{"compound": "Ge2SeS3", "space_group": "Cm", "method": "r2SCAN+rVV10", "hull distance [meV per atom]": 42, "E_coh per atom [eV per atom]": 3.68, "D_calc [g/cc]": 3.32}
{"compound": "ZnMnSn₂O₆", "space_group": "R3", "method": "r2SCAN+U", "hull distance [meV per atom]": 33, "D_calc [g/cc]": 6.41, "E_form (SOC) [eV per atom]": -1.887}